Formula; Symmetry; Theory; m_h* (harmonic average over directions) [m_e]
LiGaGeSe4; I-4; GAM; 0.562
C4H8N10S8; P-1; BLYP+D3; 1.962